First-principles data

| Formula | System | Method | Remark | Result |
|---|---|---|---|---|
| m-hafnium dioxide | S(O)–C(O) pair, charge -1, spin 1/2, on the O site with 4 Hf at a mean 2.20 Å and the O site with 3 Hf at a mean 2.08 Å, about C1 symmetry, nucleus: O with 3 Hf at 2.02 to 2.18 Å, 4.25 Å from the atom with the most spin | r2SCAN on HSE06 geometries | this charge is never the stable one; in a test radical the isotropic part was over 25% off the all-electron value | ¹⁷O Fermi contact term -6.23 MHz; ¹⁷O dipolar hyperfine coupling T (A∥ = a_iso + 2T) -2.14 MHz |
| sapphire (aluminium oxide) | Co(Al) center, charge -1, spin 3/2, about C3 symmetry, nucleus: O with 3 Al at 1.81 to 1.93 Å and 1 Co at 2.14 Å, 2.14 Å from the atom with the most spin, mean of 3 alike | PBEsol on HSE06 geometries | - | ¹⁷O Fermi contact term -13.2 MHz; ¹⁷O dipolar hyperfine coupling T (A∥ = a_iso + 2T) -3.64 MHz; ¹⁷O NQCC 2.15 MHz; net spin within the atom's Voronoi cell 0.060 electrons |
| m-zirconium oxide | Sr(Zr)–Cl(O) pair, charge -2, spin 1/2, on the O site with 3 Zr at a mean 2.09 Å, about C1 symmetry, nucleus: O with 4 Zr at 2.14 to 2.30 Å, 3.75 Å from the atom with the most spin | r2SCAN on HSE06 geometries | in a test radical the isotropic part was over 25% off the all-electron value | ¹⁷O Fermi contact term -2.59 MHz; ¹⁷O dipolar hyperfine coupling T (A∥ = a_iso + 2T) -2.31 MHz |